Simulation summary

Q: What does HSE06+BSE give for ferroelectric LiNbO3 (space group R3c) (sheared by +2.4% between the [0001] and [1-100] axes)?
A: The binding energy of the lowest direct exciton is 0.610 eV, the energy of the lowest bright exciton is 4.599 eV and the refractive index at 589 nm with excitons is 2.361.
As measured, unstrained LiNbO3 (R3c) has a refractive index of 2.286 (single crystal, n0).

Q: What does OFR2 give for BaPt3Ni2 (space group P6/mmm)?
A: The formation energy is -0.44 eV per atom.